DFT results

germanium (Ge) (Fd-3m), P on Ge's site at the perfect screw dislocation, Burgers vector 1/2⟨110⟩, line along ⟨110⟩, core structure: glide set, reconstructed with a double period, one defect per 16.1 Å of line by r²SCAN -> dNN(P), bulk, q = +1 2.43 Å, Löwdin charge of P in the bulk, charge state +1 0.07 e